PET-OMat-S (machine-learned potential) gives Mo3Ti4 in C2/m a bulk modulus B0 of 154 GPa. DFT-r2SCAN predicts that Sb substituting for Te in Ga2S2Te in I41md (1 in 8) has a calculated largest Eg near the Fermi energy of 1.196 eV and a calculated energy gap between occupied and unoccupied states of 1.196 eV.